Calculated properties

beta-Si3N4 (space group P63/m), Ge on N's site, charge 0, spin 1/2, on the N site with 3 Si at a mean 1.73 Å, about C3h symmetry, nucleus: N with 3 Si at 1.71 to 1.74 Å, 3.04 Å from the atom with the most spin, mean of 6 alike by HSE (remark: this charge is never the stable one) -> isotropic ¹⁴N hyperfine coupling a 5.51 MHz, axial ¹⁴N hyperfine coupling b (A∥ = a + 2b) 0.82 MHz, quadrupole coupling eQVzz/h of ¹⁴N -2.20 MHz, field-gradient asymmetry η 0.34, net spin on the atom (in its Voronoi cell) 0.017 electrons, net s spin on the atom (in its PAW sphere) 0.002 electrons